HSE run on CaPdPO6 (P312) finished: lowest zone-center optical phonon frequency (negative if imaginary) = 185.7 cm⁻¹
BEEF-vdW run on InTe-I, +2.4% uniaxial strain along [001] finished: median of the optical transition energies = 2.752 eV, energy relative to the unstrained structure = 2.602 meV/atom, axial stress under uniaxial loading (tensile positive) = 0.991 GPa
PET-OMat-S (machine-learned potential) run on tetragonal Ag7Pt2 (#139) finished: E_form = 0.0 eV per atom
PET-OMat-S (machine-learned potential) run on tetragonal Ba2RuN2 (#139) finished: elastic stiffness c44 = 15.77 GPa, Poisson's ratio ν_H in the Hill approximation = 0.305, longitudinal wave velocity of the polycrystalline aggregate = 3.829 km s⁻¹, speed of sound (shear waves, polycrystal) = 2.027 km s⁻¹, Debye characteristic temperature from elastic data = 236.7 K